When CdMgP4Si2 [I-4, no. 82] is calculated with HSE06, the calculated energy band gap is 2.11 eV.

When IrAl3 [P63/mmc] is calculated with r2SCAN, the calculated energy band gap is 0.00 eV.

We ran r2SCAN on MgIrPdGa [Pmmm] and found that its 44 component of the elastic stiffness tensor in Voigt notation is 7.7 GPa, its 55 component of the elastic stiffness tensor in Voigt notation is 86.2 GPa and its 66 component of the elastic stiffness tensor in Voigt notation is 97.3 GPa.

When C18H12ClN5 [P-1, no. 2] is calculated with r2SCAN+rVV10, the atomic volume is 10.3 Å³ per atom.

When C10H12Cl4MnN2 [P-1] is calculated with r2SCAN+rVV10 shifted to the HSE06 gap, the principal refractive index at 589 nm (axis inclined 39° to c) is 1.60, the principal refractive index at 589 nm (34° from b) is 1.77 and the RI at 589 nm (vibration direction 11° from a) is 1.80.

When CoC6N6H3 [P-31m] is calculated with r2SCAN, the splitting of the top two valence bands is 0.00 eV.

When the cesium thallium fluoride CsTl3F6 [P2_1/c, no. 14] is calculated with r2SCAN, the average partial charge on cesium by Bader partitioning is 0.92 e, the average partial charge on thallium by Bader partitioning is 1.21 e and the average partial charge on fluorine by Bader partitioning is -0.76 e.

When Mn2Fe(PO4)3 [C2/c] is calculated with r2SCAN+U, the VB effective density of states at 300 K is 6e+19 cm⁻³, the ΔE to next VB (same spin) is 0.03 eV and the energy spacing ΔE between the α- and β-spin valence-band tops is 0.98 eV.